a near-interfacial O_i defect in a heterostructure of a-Al2O3 on bixbyite In2O3(001) (at a depth of 1.9 Å in amorphous Al2O3 from interface 2, bonded to 2 Al + 1 In for q = +2 and to 4 Al for q = -2) was studied in DFT-HSE06 (remark: one site in one model; shallow levels aren't counted; the defect moves or rebonds away from this site; its depth differs with its charge; a lower state of another sort isn't counted), where its charge state of lowest formation energy with EF at the VBM of In2O3 in the bixbyite structure equals 2 e and its equilibrium charge state (EF at the CBM of bixbyite-type In2O3) equals -2 e.